Calculated properties

trigonal CsRb₂Na₁₅As₆ (space group #157) | r²SCAN | enthalpy of formation -0.51 eV atom⁻¹
orthorhombic Na₃BaCa₂Sb₂Bi (space group #38) | LDA (remark: doubtful: it includes the strain energy of another functional's geometry) | enthalpy of formation -0.85 eV atom⁻¹